Calculated properties

## ordered Zr0.75Ti0.25Si (Pm)
DFT (PBEsol) results
D(E) averaged from about 0.2 eV below to about 0.2 eV above E_F: 0.278 states/eV per atom
isotropic shear modulus μ (Hill approximation): 99.20 GPa
Hill-averaged Young's modulus: 244.4 GPa
Poisson's ratio (Hill): 0.232
polycrystalline P-wave velocity: 7.245 km/s
shear sound speed (polycrystalline): 4.281 km/s

## As2O2Se (I4/mmm)
N12 results
D(E) averaged from about 0.2 eV below to about 0.2 eV above E_F: 0.056 states/eV per atom

## RuWO5 (Amm2)
optB86b-vdW+SOC results
D(E) averaged from about 0.2 eV below to about 0.2 eV above E_F: 0.251 states/eV per atom

## CuHfInRh (F-43m)
HSE06 hybrid DFT results
D(E) averaged from about 0.2 eV below to about 0.2 eV above E_F: 0.499 states/eV per atom
mean magnitude of the group velocity on the Fermi surface: 5.121 10⁵ m/s

## antiperovskite Cr3NPt
r2SCAN meta-GGA results
remark: not the ground state; doubtful
D(E) averaged from about 0.2 eV below to about 0.2 eV above E_F: 1.379 states/eV per atom

## Sc2Au2CuZnAl2 (P-4m2)
GAM results
D(E) averaged from about 0.2 eV below to about 0.2 eV above E_F: 0.242 states/eV per atom

## WC-type HfS (P-6m2)
DFT (PBEsol) results
D(E) averaged from about 0.2 eV below to about 0.2 eV above E_F: 0.074 states/eV per atom

## BPt2 (P6_3/mmc), [0001], [11-20] shear strain component = +3.38%
r²SCAN+SOC results
D(E) averaged from about 0.2 eV below to about 0.2 eV above E_F: 0.545 states/eV per atom
ΔE vs. the undeformed cell: -0.998 meV per atom
σ_shear: -0.544 GPa

## Co2GaY3 (P4/mmm)
DFT (PBEsol) results
D(E) averaged from about 0.2 eV below to about 0.2 eV above E_F: 0.545 states/eV per atom
isotropic shear modulus μ (Hill approximation): 37.26 GPa
Hill-averaged Young's modulus: 97.28 GPa
C11: 140.3 GPa
C12: 51.01 GPa
C13: 65.17 GPa

## ordered Si2.5Ge0.5C2 (I-4m2)
HSE06 hybrid DFT results
D(E) averaged from about 0.2 eV below to about 0.2 eV above E_F: 0.123 states/eV per atom

## Ti2TaPb (P4/mmm)
HSE06 hybrid DFT results
D(E) averaged from about 0.2 eV below to about 0.2 eV above E_F: 0.423 states/eV per atom
mean magnitude of the group velocity on the Fermi surface: 5.579 10⁵ m/s

## BaCd5 (P6/mmm), on the lattice of BaAg5
r²SCAN+SOC results
remark: doubtful
D(E) averaged from about 0.2 eV below to about 0.2 eV above E_F: 0.356 states/eV per atom

## CNTiV (R3m), at p = 2.5 GPa
AM05 results
D(E) averaged from about 0.2 eV below to about 0.2 eV above E_F: 0.404 states/eV per atom
mean magnitude of the group velocity on the Fermi surface: 4.436 10⁵ m/s

## BaZnGa2Al (I-4m2), +2% uniaxial strain along [001], other dimensions held
HSE03+SOC results
D(E) averaged from about 0.2 eV below to about 0.2 eV above E_F: 0.283 states/eV per atom
ΔE vs. the undeformed cell: 2.497 meV per atom
stress along the uniaxial loading direction (positive for tension): 1.725 GPa

## ordered Zr0.5Ti0.5Mn2 (F-43m)
mBEEF results
remark: doubtful
D(E) averaged from about 0.2 eV below to about 0.2 eV above E_F: 0.891 states/eV per atom
spin polarisation near the Fermi level: 51.84 %
largest single-site spin moment (m_max): 1.815 Bohr magnetons

## C4Nb2TaW (Pmm2)
LAK results
D(E) averaged from about 0.2 eV below to about 0.2 eV above E_F: 0.599 states/eV per atom